crystal	symmetry	case	theory	remark	result
adsorbate-free Mo (110) facet	-	surface Mo atom (bonded to 10 Mo, and to N of the adsorbate; 0.2 Å above the adsorbate-free surface's top heavy atom; one of 3 alike) beside intact adsorbed Zr(NEtMe)4, surface concentration Γ = 0.65 nm⁻²	r2SCAN on r2SCAN+rVV10 geometries	-	ground-state partial charge on Mo from Bader analysis 0.11 e; Bader charge of Mo with the core hole (hole charge included) -0.34 e; peak-to-peak variation of the initial-state molybdenum 3d5/2 shift among like atoms 0.06 eV
clean Cu(111) + 9.1 Cl/nm²	-	recoil ejection of Cu from the surface, outward normal kick, Cu site with 9 Cu-Cu and 3 Cu-Cl bonds to the surface, 1.60 Å down from the uppermost atom, 0.66 nm² surface cell at 0 K	r2SCAN molecular dynamics	this method missed its lab check on differences between elements' cohesive energies; it probably has to squeeze past another atom; from the kinematics of one elastic head-on hit from behind, so not a sputtering threshold	incident He ion energy Ei at which T_max reaches the recoil threshold 31.8 eV; incident Ne ion energy Ei at which T_max reaches the recoil threshold 9.70 eV; incident Ar ion energy Ei at which T_max reaches the recoil threshold 7.49 eV; incident Kr ion energy Ei at which T_max reaches the recoil threshold 7.24 eV; incident Xe ion energy Ei at which T_max reaches the recoil threshold 8.08 eV; electron energy Ee required to produce the threshold recoil in a head-on elastic collision 176 keV
hydroxylated (101) face of α-cristobalite SiO₂ with 4.9 OH nm⁻² present as single silanols	-	band of the antisymmetric Si-O stretch of O bonded to two Si (one mode per cell) at the reacting site after the step O-H* + SiMe3(OEt) → O-SiMe2(OEt)* + CH4, 1.6 nm² supercell	DFT-PBEsol	the product may have lower forms	average length of the stretching bonds 1.617 Å
cubic Y2O3	Ia-3	Ge on Y's site next to Zr on Y's site, charge -2, on the Y site with 6 O at 2.25 to 2.33 Å and the Y site with 6 O at 2.28 Å, atom: Ge with 2 O at 1.99 to 2.04 Å, part of the defect	HSE06 ΔSCF on r2SCAN geometries	such values missed their lab check	Ge 2p core-level binding energy shift relative to substitutional Ge on the Y site in charge state +1 -4.00 eV
a-InGaZnO₄ (cooling rate 3 K/ps)	-	O atom (bonded to 1 In, 1 Ga and 1 Zn; 2.60 Å from the defect) at an O vacancy holding one H (charge +1; as H on metal; the missing O was bonded to 1 In, 1 Ga and 1 Zn; nearest metals Zn at 1.8 Å, In at 2.0 Å, Ga at 2.5 Å, Ga at 3.3 Å and In at 3.7 Å)	LAK on r2SCAN geometries	such values missed their lab check; a learned potential made the glass	¹⁷O NMR quadrupolar coupling parameter C_Q 3.21 MHz
AlClF₂ adspecies on the Al termination of Ni₂Al₃(101̄1)	-	-	rev-vdW-DF2	-	shortest bond from adsorbate Al to surface Al 2.52 Å; minimum adsorbate–surface F–Al distance 1.88 Å; Al–Cl bond length in the adsorbate 2.12 Å; Al–F bond length in the adsorbate 1.86 Å
gaseous Co(EtCp)(OH)	-	name: (ethylcyclopentadienyl)(hydroxo)cobalt	ωB97M-V//ωB97X-D3(BJ)	not checked against measurements	vertical electron affinity 0.72 eV; EA_ad 0.95 eV; first VDE of the corresponding monoanion 1.00 eV
TiN(111) with a complete O monolayer at the would-be N positions and 1/3 ML of H bound to O	-	C atom (in C4H8O; bonded to 2 H and 2 C; one of 2 alike) of reacted butanal (turned into C4H9O2 (with OH from the slab, on Ti)), surface concentration Γ = 1.08 nm⁻²	PBEsol ΔSCF on r2SCAN+rVV10 geometries	not checked against measurements; an idealized termination; other products may be lower; the hole is probably overscreened in this small cell	core-level C 1s binding-energy shift (relative to C bonded to 2 H and 2 C in gaseous butanal, a mean over 2 such atoms, after adding the adsorbate-free surface's work function) -2.45 eV